{"formula": "rhombohedral ordered Ba₀.₅Sr₀.₅Te", "sg": "R3m", "xc": "DFT-PBEsol", "bulk modulus K [GPa]": 33}
{"formula": "cubic Ta₃Pt", "sg": "Pm3̄n", "xc": "MACE-MPA-0 (machine-learned potential)", "bulk modulus K [GPa]": 305}
{"formula": "hexagonal Mg₃RuPd₂Ge₃", "sg": "P6̄2m", "xc": "DFT-HSE06", "bulk modulus K [GPa]": 111}
{"formula": "tetragonal ZrCu₂Si₂", "sg": "I4/mmm", "xc": "SevenNet-0 (machine-learned potential)", "bulk modulus K [GPa]": 134}
{"formula": "tetragonal SrCo₂PAs", "sg": "I4mm", "xc": "MACE-MPA-0 (machine-learned potential)", "bulk modulus K [GPa]": 86}
{"formula": "monoclinic ordered Na₂AgI₀.₅Cl₂.₅", "sg": "C2/m", "xc": "MACE-MPA-0 (machine-learned potential)", "bulk modulus K [GPa]": 24}
{"formula": "orthorhombic ordered Ba₁.₅Sr₀.₅NiH₄", "sg": "Amm2", "xc": "PET-OMat-S (machine-learned potential)", "bulk modulus K [GPa]": 30}
{"formula": "trigonal Sb₄TeSe₃Br₄", "sg": "P3m1", "xc": "MACE-MPA-0+D3(BJ) (machine-learned potential)", "bulk modulus K [GPa]": 21}
{"formula": "hexagonal Nb₂RuAl₃", "sg": "P6₃/mmc", "xc": "DFT-r2SCAN", "bulk modulus K [GPa]": 179}
{"formula": "monoclinic AlInB₄SbAs₅", "sg": "Cm", "xc": "PET-OMAD-S (machine-learned potential)", "bulk modulus K [GPa]": 92}
{"formula": "monoclinic K₄CuAgSb₂", "sg": "C2/m", "xc": "DFT-HSE06", "bulk modulus K [GPa]": 18}
{"formula": "monoclinic Sr₆AsP₂At₃", "sg": "C2/m", "xc": "BEEF-vdW", "bulk modulus K [GPa]": 27}
{"formula": "orthorhombic ordered Cs₀.₅Rb₁.₅CaH₄", "sg": "Amm2", "xc": "MACE-MPA-0+D3(BJ) (machine-learned potential)", "bulk modulus K [GPa]": 24}
{"formula": "tetragonal BaCa₂Mg", "sg": "P4/mmm", "xc": "PET-OMAD-S (machine-learned potential)", "bulk modulus K [GPa]": 16}
{"formula": "tetragonal ZnGa₂SiAs₄", "sg": "I4̄2m", "xc": "DFT-PBEsol", "bulk modulus K [GPa]": 72}
{"formula": "Sc4ZnN3", "sg": "P63/mmc", "xc": "MACE-MPA-0 (machine-learned potential)", "bulk modulus K [GPa]": 111}
{"formula": "monoclinic Au₃Sn₄", "sg": "C2/m", "xc": "SevenNet-l3i5 (machine-learned potential)", "bulk modulus K [GPa]": 64}
{"formula": "RbCdSbBr3Cl3", "sg": "P1", "xc": "PET-OMat-S (machine-learned potential)", "bulk modulus K [GPa]": 11}
{"formula": "orthorhombic Mg₂Ir₂Li₃Zn", "sg": "C222", "xc": "PET-OMAD-S (machine-learned potential)", "bulk modulus K [GPa]": 86}
{"formula": "rhombohedral ordered InP₀.₂₅As₀.₇₅", "sg": "R3̄m", "xc": "DFT-PBEsol", "bulk modulus K [GPa]": 74}
{"formula": "monoclinic InAlGaBP₄", "sg": "Pm", "xc": "GFN1-xTB (tight binding)", "bulk modulus K [GPa]": 72}
{"formula": "chalcopyrite BeSiAs2", "sg": "I-42d", "xc": "DFT-r2SCAN", "bulk modulus K [GPa]": 84}
{"formula": "orthorhombic PdPt₄Ag₃", "sg": "Amm2", "xc": "PET-OMAD-S (machine-learned potential)", "bulk modulus K [GPa]": 188}
{"formula": "NbVIr6", "sg": "P-6m2", "xc": "MACE-MPA-0 (machine-learned potential)", "bulk modulus K [GPa]": 339}